DFT results

At the LDA level, CrN in P-6m2 shows a density of states within about 0.2 eV of the Fermi level of 0.640 states/eV per atom and a mean Fermi velocity of 3.592 10⁵ m/s.

At the PBE+D3(BJ) level, As2CO5 in Imm2 shows a formation energy of -0.90 eV per atom.

At the PET-OMAD-S (machine-learned potential) level, Ta4Ru2C3N3 in P-62m (+1.5% biaxial strain in the (10-10) plane) shows an energy relative to the unstrained cell of 8.529 meV/atom and a mean in-plane stress, positive in tension of 8.618 GPa.

According to PBEsol, Pb2SSe in R-3m (at 0.5 GPa) (remark: without LO-TO splitting) has a highest zone-center phonon frequency of 191 cm⁻¹.